Calculated properties

Q: What does r²SCAN+rVV10 give for the ligand transfer F* + GeCl4 → Cl* + GeFCl3, which hands Cl to a top Si atom (originally bonded to 3 O and 1 F) on low-cristobalite SiO2(101) with 4.9 F per nm² (1.63 nm² slab cell)?
A: The Bader charge of the reacting Si atom at the transition state is 3.31 e, the Bader charge of the reacting F atom at the transition state is -0.80 e, the Bader charge of the reacting Ge atom at the transition state is 2.06 e and the Bader charge of the reacting Cl atom at the transition state is -0.63 e.